Computed values

| compound | symmetry | case | method | remark | result |
|---|---|---|---|---|---|
| 8H-zinc monosulfide | - | uniaxially strained by +1.5% along [0001], zero transverse strain | PBE | - | energy difference ΔE with respect to the unstrained lattice 1.483 meV atom⁻¹; axial stress under uniaxial loading (tensile positive) 1.950 GPa |
| HfZrTi2O8 | I-4 | +1% biaxial strain in the (001) plane | PBE | - | energy difference ΔE with respect to the unstrained lattice 2.755 meV atom⁻¹; ⟨σ_∥⟩ (tension positive) 4.289 GPa |
| YPtBi | F-43m | +1.6% uniaxial strain along [001] | PBEsol | - | energy difference ΔE with respect to the unstrained lattice 2.194 meV atom⁻¹; axial stress under uniaxial loading (tensile positive) 1.816 GPa |
| Sn | P63/mmc | -0.8% biaxial strain in the (11-20) plane | PET-MAD-S 1.6 (machine-learned potential) | - | energy difference ΔE with respect to the unstrained lattice 1.001 meV atom⁻¹; ⟨σ_∥⟩ (tension positive) -0.582 GPa |
| PtPd4 | R-3m, no. 166 | [0001] axis strained uniaxially by +1% | EAM (force field) | - | energy difference ΔE with respect to the unstrained lattice 0.856 meV atom⁻¹; axial stress under uniaxial loading (tensile positive) 1.896 GPa |
| ordered W0.5Mo0.5O3 | Imma, no. 74 | [010] axis strained uniaxially by +1.5% | MACE-MPA-0 (machine-learned potential) | - | energy difference ΔE with respect to the unstrained lattice 4.183 meV atom⁻¹; axial stress under uniaxial loading (tensile positive) 6.106 GPa |
| elemental tantalum | Im-3m, no. 229 | [110] axis strained uniaxially by +2.4% | SevenNet-l3i5 (machine-learned potential) | - | energy difference ΔE with respect to the unstrained lattice 1.539 meV atom⁻¹; axial stress under uniaxial loading (tensile positive) 1.062 GPa |
| cubic dititanium carbide | - | (001) plane strained biaxially by -1% | GFN1-xTB (tight binding) | - | energy difference ΔE with respect to the unstrained lattice 2.286 meV atom⁻¹; ⟨σ_∥⟩ (tension positive) -3.178 GPa |
| TmAgGe | P-62m, no. 189 | under biaxial strain of -4.5% in the (0001) plane, other dimensions fixed | MACE-MPA-0 (machine-learned potential) | - | energy difference ΔE with respect to the unstrained lattice 58.89 meV atom⁻¹; ⟨σ_∥⟩ (tension positive) -11.61 GPa |
| ordered Sn0.5Si0.5C | P63mc, no. 186 | [0001] axis strained uniaxially by -0.5% | WC | doubtful: it includes the strain energy of another functional's geometry | energy difference ΔE with respect to the unstrained lattice 0.266 meV atom⁻¹ |
| ordered ZnS0.5Se0.5 | P-4m2, no. 115 | uniaxially strained by +2.4% along [001], zero transverse strain | Stillinger-Weber (force field) | - | energy difference ΔE with respect to the unstrained lattice 4.821 meV atom⁻¹; axial stress under uniaxial loading (tensile positive) 2.962 GPa |
| YGe2SbTe5 | P3m1, no. 156 | (0001) plane strained biaxially by +1.5% | rev-vdW-DF2 | - | energy difference ΔE with respect to the unstrained lattice 3.098 meV atom⁻¹; ⟨σ_∥⟩ (tension positive) 1.091 GPa |
| ordered Ga0.75Al0.25As | Cm, no. 8 | [001] axis strained uniaxially by +4.5% | GFN1-xTB (tight binding) | - | energy difference ΔE with respect to the unstrained lattice 9.435 meV atom⁻¹; axial stress under uniaxial loading (tensile positive) 2.965 GPa |
| indium metal | I-43d, no. 220 | (001) plane strained biaxially by -2% | PET-OMAD-S (machine-learned potential) | - | energy difference ΔE with respect to the unstrained lattice 2.902 meV atom⁻¹; ⟨σ_∥⟩ (tension positive) -0.940 GPa |
| Ga5AlAs6 | Cm | +1.5% biaxial strain in the (001) plane, other dimensions held | GFN1-xTB (tight binding) | - | energy difference ΔE with respect to the unstrained lattice 4.137 meV atom⁻¹; ⟨σ_∥⟩ (tension positive) 1.867 GPa |
| ordered Ta0.5Nb0.5P | Imm2, no. 44 | uniaxially strained by +1% along [010], zero transverse strain | PBEsol | - | energy difference ΔE with respect to the unstrained lattice 1.640 meV atom⁻¹; axial stress under uniaxial loading (tensile positive) 3.643 GPa |
| ordered GeS0.5Te0.5 | Cm, no. 8 | [100] axis strained uniaxially by +2.4% | PBE | - | energy difference ΔE with respect to the unstrained lattice 0.986 meV atom⁻¹; axial stress under uniaxial loading (tensile positive) 0.520 GPa |
| ZnO | F-43m | -3% uniaxial strain along [111] | Tersoff (force field) | - | energy difference ΔE with respect to the unstrained lattice 4.947 meV atom⁻¹; axial stress under uniaxial loading (tensile positive) -4.412 GPa |
| TiSi2O6 | C222, no. 21 | (100) plane strained biaxially by -2.25% | rigid-ion Morse (force field) | - | energy difference ΔE with respect to the unstrained lattice 8.428 meV atom⁻¹; ⟨σ_∥⟩ (tension positive) -3.847 GPa |
| gamma-CuTi-type TiAg | - | under biaxial strain of +1.5% in the (001) plane, other dimensions fixed | PET-OMAD-S (machine-learned potential) | - | energy difference ΔE with respect to the unstrained lattice 5.165 meV atom⁻¹; ⟨σ_∥⟩ (tension positive) 3.179 GPa |
| Pb4C3Ge | P-4m2, no. 115 | (001) plane strained biaxially by +1% | PBEsol | doubtful | energy difference ΔE with respect to the unstrained lattice 1.218 meV atom⁻¹ |
| boron nitride | - | two-dimensional crystal, +1.6% in-plane biaxial strain | Tersoff (force field) | - | energy difference ΔE with respect to the unstrained lattice 15.00 meV atom⁻¹; avg. in-plane σ_2D (tension > 0) 5.352 N/m |
| PtPdSe2S2 | P21 | -1.5% uniaxial strain along [100] | LDA | doubtful: it relaxed to a cell whose proportions differ from the given one's by over 8% | energy difference ΔE with respect to the unstrained lattice 1.531 meV atom⁻¹; axial stress under uniaxial loading (tensile positive) -1.826 GPa |
| HfSSe | P3m1, no. 156 | shear strain of +4.5% between the [1-100] and [11-20] directions | PBE+D3(BJ) | - | energy difference ΔE with respect to the unstrained lattice 7.731 meV atom⁻¹; shear stress component 2.403 GPa |
| elemental silicon | C2/m, no. 12 | [100] axis strained uniaxially by +3.6% | Tersoff (force field) | - | energy difference ΔE with respect to the unstrained lattice 8.745 meV atom⁻¹; axial stress under uniaxial loading (tensile positive) 3.733 GPa |
| ordered Rb0.5Li0.5TaO3 | Pmm2, no. 25 | [100] axis strained uniaxially by -1% | PET-OMAD-S (machine-learned potential) | - | energy difference ΔE with respect to the unstrained lattice 1.421 meV atom⁻¹; axial stress under uniaxial loading (tensile positive) -3.387 GPa |
| Pb4SnSe5 | I4/mmm, no. 139 | under biaxial strain of +2.4% in the (001) plane, other dimensions fixed | PBE | - | energy difference ΔE with respect to the unstrained lattice 12.68 meV atom⁻¹; ⟨σ_∥⟩ (tension positive) 2.634 GPa |
| ordered CdS0.5Se0.5 | Cm, no. 8 | under biaxial strain of +1% in the (100) plane, other dimensions fixed | Stillinger-Weber (force field) | - | energy difference ΔE with respect to the unstrained lattice 2.214 meV atom⁻¹; ⟨σ_∥⟩ (tension positive) 1.331 GPa |
| ordered Al0.75Ga0.25P | P-43m, no. 215 | uniaxially strained by +1.5% along [001], zero transverse strain | PBEsol | - | energy difference ΔE with respect to the unstrained lattice 1.845 meV atom⁻¹; axial stress under uniaxial loading (tensile positive) 1.920 GPa |
| ordered Sn0.875Si0.125 | P3m1, no. 156 | (10-10) plane strained biaxially by +0.75% | GFN1-xTB (tight binding) | - | energy difference ΔE with respect to the unstrained lattice 0.927 meV atom⁻¹; ⟨σ_∥⟩ (tension positive) 0.642 GPa |
| magnesium aluminium oxide | Imma, no. 74 | (010) plane strained biaxially by -1.2% | PET-OMat-S (machine-learned potential) | - | energy difference ΔE with respect to the unstrained lattice 3.783 meV atom⁻¹; ⟨σ_∥⟩ (tension positive) -5.293 GPa |
| 2H-Si0.5Ge0.5 | - | [1-100] axis strained uniaxially by -2.25% | PBEsol | - | energy difference ΔE with respect to the unstrained lattice 5.340 meV atom⁻¹; axial stress under uniaxial loading (tensile positive) -3.490 GPa |